1. non-crystalline InGaZnO4, O atom (of a hydroxyl; neighbours In at 2.13 Å (which has 5 O), In at 2.19 Å (6 O); H at 0.979 Å; 0.98 Å from the defect) at interstitial H (charge +1; as a hydroxyl; nearest metals Zn at 2.3 Å, In at 2.5 Å, In at 2.6 Å, Ga at 2.8 Å and Zn at 3.0 Å): r²SCAN (remark: such values missed their lab check; a learned potential made the glass; the sign means little, as η is near 1) ¹⁷O C_Q 6.06 MHz, EFG asymmetry parameter η 0.97